DFT results

Crystal; Symmetry; Method; m_e* [mₑ]
BaCuF₅ (barium copper fluoride); #12; r²SCAN; 2.90
LaAu(CO₃)₂; #15; r²SCAN; 1.30